DFT results

formula	symmetry	system	functional	remark	heat of formation [eV atom⁻¹]
BiSrO2I	Cmcm, no. 63	-	r2SCAN+D3(BJ)	doubtful: it includes the strain energy of another functional's geometry	-2.13
Mg2SiGeO6	R3, no. 146	-	GGA-PBE	-	-2.35
LaOBiSeS	-	free-standing 2D crystal	MACE-MPA-0 (machine-learned potential)	-	-1.81
ScAlO3	R3c	-	LDA	doubtful: it includes the strain energy of another functional's geometry	-3.67
Al3GaSbAs3	Pm, no. 6	-	PET-MAD-S 1.6 (machine-learned potential)	-	-0.45
ordered PtGe0.5Si0.5	Pmc21, no. 26	-	PET-OMat-S (machine-learned potential)	-	-0.55
Hf3Se5Te	R3, no. 146	-	PBE+D3(BJ)	-	-1.24
ordered In0.5Ga0.5Se	R3m, no. 160	free-standing 2D crystal, 1-layer	PET-OMAD-S+D3(BJ) (machine-learned potential)	-	-0.35
Al5LiO8	Pmna, no. 53	-	RPBE	doubtful: it includes the strain energy of another functional's geometry	-2.74
SnZnMgO4	Imma, no. 74	-	GGA-PBE	-	-1.81
Ge5Si	Imm2, no. 44	-	optB88-vdW	doubtful: it includes the strain energy of another functional's geometry	0.01
SnPb	Cm, no. 8	-	GGA-PBEsol	-	0.18